Simulation summary

a-SiO2 (4.1 OH/nm²), C atom (in a molecule with no bond to the surface; bonded to 4 C) of intact adsorbed dicobalt hexacarbonyl tert-butylacetylene, adsorbed at a surface density of 0.69 × 10¹⁴ per cm²
functional: r²SCAN+rVV10
remark: one small patch, and a learned potential made the glass; the surface is metastable, as it has a lower form
length of the shortest carbon–carbon bond: 1.50 Å
d_max(C–C): 1.54 Å
height along the surface normal, measured from the adsorbate-free slab's topmost heavy atom: 0.4 Å

Mo(110) with half a monolayer of O adsorbed at three-fold hollows in a (2×1) pattern, C atom (bonded to 2 C, and to 3 Mo of the surface; one of 2 alike) of intact adsorbed 3-hexyne, adsorbed at a surface density of 0.89 × 10¹⁴ per cm²
functional: r²SCAN+rVV10
remark: a bond of the surface opens
length of the shortest carbon–carbon bond: 1.41 Å
d_max(C–C): 1.52 Å
shortest C(adsorbate)–Mo(surface) bond length: 2.17 Å
longest C–Mo bond length to the surface: 2.36 Å
height along the surface normal, measured from the adsorbate-free slab's topmost heavy atom: 0.5 Å

clean (100) surface of TiN, C atom (bonded to 2 C and O, and to Ti of the surface) of intact adsorbed acetylacetone (enol), adsorbed at a surface density of 0.86 × 10¹⁴ per cm²
functional: r²SCAN+rVV10
length of the shortest carbon–carbon bond: 1.48 Å
d_max(C–C): 1.52 Å
d(C–O): 1.49 Å
C(adsorbate)-Ti(surface) bond distance: 2.27 Å
height along the surface normal, measured from the adsorbate-free slab's topmost heavy atom: 2.1 Å

clean m-HfO2(001), C atom (bonded to 2 C and O) of intact adsorbed acetylacetone (enol), adsorbed at a surface density of 0.95 × 10¹⁴ per cm²
functional: r²SCAN+rVV10
remark: the surface is metastable, as it has a lower form; at best metastable, as a reacted form is lower; a bond of the surface opens
length of the shortest carbon–carbon bond: 1.34 Å
d_max(C–C): 1.49 Å
d(C–O): 1.36 Å
height along the surface normal, measured from the adsorbate-free slab's topmost heavy atom: 1.8 Å